Calculated properties

Within r2SCAN meta-GGA, the Ir3 Y4 (110) surface in I-43d, #220 is found to have a specific surface energy of 1.33 J m⁻².

Within r2SCAN+U, Na2Ni2Mo3O12 in C2/c is found to have a bulk elastic modulus of 54 GPa.

Within r2SCAN meta-GGA, Se1 Si1 Th1 in P4/nmm, #129 is found to have a heat of formation of -1.33 eV per atom.

Within r2SCAN meta-GGA, Er2RhB6 in Pbam is found to have a V/N of 10.5 Å3/atom.

the Ge1 In2 Ni2 (0001) surface in P-3m1, #164 (spin polarization neglected) was studied in r2SCAN meta-GGA, where its WF equals 4.55 eV.

Within r2SCAN+U, Ruddlesden-Popper Sr<sub>3</sub>Fe<sub>2</sub>O<sub>7</sub> is found to have a ρ<sub>calc</sub> of 5.41 g/cm³ and an electronic density of states at the Fermi level N(E<sub>F</sub>) of 0.093 per eV per atom.

Within r2SCAN+rVV10, S3 Sb16 Se21 in P-1, #2 is found to have a bulk elastic modulus of 26 GPa.

Be4 O7 Pb1 Ti1 in P6<sub>3</sub>mc, #186 was studied in r2SCAN meta-GGA, where its magnetic moment equals 0.00 μB per atom.